Computed values

We ran r2SCAN on Ga5PtIrLa [Imm2] and found that its unscreened Drude plasma energy is 4.69 eV, its minimum principal-axis bare plasma energy ħω_p,min is 3.79 eV, its position of the lowest plasmon resonance is 14.14 eV, its plasmonic quality factor −ε1/ε2 at 633 nm is 0.10, its fraction of incident sunlight absorbed by an opaque specimen is 41 % and its visible light transmission (VLT) through a 10 nm film is 24 %.
When A15 GaNb3 is calculated with r2SCAN, the unscreened Drude plasma energy is 4.57 eV, the position of the lowest plasmon resonance is 19.78 eV, the plasmonic quality factor −ε1/ε2 at 633 nm is 0.02, the fraction of incident sunlight absorbed by an opaque specimen is 37 %, the visible light transmission (VLT) through a 10 nm film is 18 % and the mean imaginary dielectric constant ε₂ due to interband transitions at wavelengths of 800 to 2500 nm is 44.
We ran r2SCAN on Ca2Pd2Sn [Fdd2] and found that its unscreened Drude plasma energy is 1.72 eV, its minimum principal-axis bare plasma energy ħω_p,min is 0.99 eV, its position of the lowest plasmon resonance is 10.47 eV, its plasmonic quality factor −ε1/ε2 at 633 nm is 0.47, its fraction of incident sunlight absorbed by an opaque specimen is 40 % and its visible light transmission (VLT) through a 10 nm film is 35 %.
We ran r2SCAN on Al5CoLa [P4/mmm] and found that its unscreened Drude plasma energy is 4.35 eV, its minimum principal-axis bare plasma energy ħω_p,min is 2.47 eV, its position of the lowest plasmon resonance is 14.95 eV, its fraction of incident sunlight absorbed by an opaque specimen is 45 %, its visible light transmission (VLT) through a 10 nm film is 19 % and its hyperbolic spectral bandwidth Δ(ħω) is 0.00 eV.
We ran r2SCAN on Cu6MgY12 [Im-3] and found that its unscreened Drude plasma energy is 1.33 eV, its position of the lowest plasmon resonance is 12.07 eV, its plasmonic quality factor −ε1/ε2 at 633 nm is 0.27, its fraction of incident sunlight absorbed by an opaque specimen is 40 %, its visible light transmission (VLT) through a 10 nm film is 31 % and its mean imaginary dielectric constant ε₂ due to interband transitions at wavelengths of 800 to 2500 nm is 47.
When NiMn3Hf2 [R-3m] is calculated with r2SCAN, the unscreened Drude plasma energy is 3.52 eV, the minimum principal-axis bare plasma energy ħω_p,min is 3.35 eV, the position of the lowest plasmon resonance is 18.44 eV, the fraction of incident sunlight absorbed by an opaque specimen is 42 %, the visible light transmission (VLT) through a 10 nm film is 19 % and the hyperbolic spectral bandwidth Δ(ħω) is 0.00 eV.
When Ni4Ta5P4 [I4/m] is calculated with r2SCAN, the unscreened Drude plasma energy is 2.54 eV, the minimum principal-axis bare plasma energy ħω_p,min is 2.45 eV, the position of the lowest plasmon resonance is 22.62 eV, the fraction of incident sunlight absorbed by an opaque specimen is 45 %, the visible light transmission (VLT) through a 10 nm film is 22 % and the hyperbolic spectral bandwidth Δ(ħω) is 0.00 eV.
We ran r2SCAN on Zn5NiHf [P4/mmm] and found that its unscreened Drude plasma energy is 4.95 eV, its position of the lowest plasmon resonance is 13.88 eV, its plasmonic quality factor −ε1/ε2 at 633 nm is 0.18, its fraction of incident sunlight absorbed by an opaque specimen is 40 %, its visible light transmission (VLT) through a 10 nm film is 29 % and its hyperbolic spectral bandwidth Δ(ħω) is 0.00 eV.
When Co2Np [R3m] is calculated with r2SCAN, the unscreened Drude plasma energy is 1.23 eV, the position of the lowest plasmon resonance is 11.10 eV, the fraction of incident sunlight absorbed by an opaque specimen is 38 %, the visible light transmission (VLT) through a 10 nm film is 15 %, the hyperbolic spectral bandwidth Δ(ħω) is 0.00 eV and the mean imaginary dielectric constant ε₂ due to interband transitions at wavelengths of 800 to 2500 nm is 60.
When Mg2HfRh4Sn [P4/mmm] is calculated with r2SCAN, the unscreened Drude plasma energy is 3.51 eV, the minimum principal-axis bare plasma energy ħω_p,min is 3.37 eV, the position of the lowest plasmon resonance is 15.86 eV, the fraction of incident sunlight absorbed by an opaque specimen is 47 %, the visible light transmission (VLT) through a 10 nm film is 23 % and the hyperbolic spectral bandwidth Δ(ħω) is 0.00 eV.
When Pd2ThY [Amm2] is calculated with r2SCAN, the unscreened Drude plasma energy is 4.09 eV, the minimum principal-axis bare plasma energy ħω_p,min is 3.68 eV, the position of the lowest plasmon resonance is 12.14 eV, the plasmonic quality factor −ε1/ε2 at 633 nm is 0.01, the fraction of incident sunlight absorbed by an opaque specimen is 43 % and the visible light transmission (VLT) through a 10 nm film is 31 %.
We ran r2SCAN on Ga2Ag4Sc3 [C2/m] and found that its unscreened Drude plasma energy is 4.11 eV, its minimum principal-axis bare plasma energy ħω_p,min is 3.40 eV, its position of the lowest plasmon resonance is 11.99 eV, its plasmonic quality factor −ε1/ε2 at 633 nm is 0.36, its fraction of incident sunlight absorbed by an opaque specimen is 40 % and its visible light transmission (VLT) through a 10 nm film is 36 %.